When ZnO (space group P63mc) doped with 1.2×10²¹ cm⁻³ Ti (2.78% of the Zn sublattice) (regularly spaced neutral dopants, constrained to the pristine r2SCAN cell, no SO coupling) is calculated with TASK on r2SCAN geometries (remark: not checked against measurements; dopant states pin the Fermi level, so the carrier count is an estimate), the mean energy of the lowest minority-spin Ti d level in the conduction band (above the valence band edge) is 4.06 eV, the bottom of the lowest minority-spin Ti d level in the conduction band (above the valence band edge) is 3.98 eV, the top of the lowest minority-spin Ti d level in the conduction band (above the valence band edge) is 4.11 eV, the filling of the lowest minority-spin Ti d level in the conduction band is 0.0 % and the share on Ti of the lowest minority-spin Ti d level in the conduction band is 64 %.
We ran TASK on r2SCAN geometries on monoclinic β-Ga₂O₃ (C2/m) with 4.17% of the Ga atoms replaced by Ti (1.6×10²¹ cm⁻³) (periodically repeated neutral dopants, site with 6 O neighbors and point symmetry m, r2SCAN lattice constants of the pristine host, no SOC) (remark: not checked against measurements) and found that its mean energy of the lowest minority-spin Ti d level in the conduction band (above the valence band edge) is 6.07 eV, its bottom of the lowest minority-spin Ti d level in the conduction band (above the valence band edge) is 5.90 eV, its top of the lowest minority-spin Ti d level in the conduction band (above the valence band edge) is 6.25 eV, its filling of the lowest minority-spin Ti d level in the conduction band is 0.0 % and its share on Ti of the lowest minority-spin Ti d level in the conduction band is 77 %.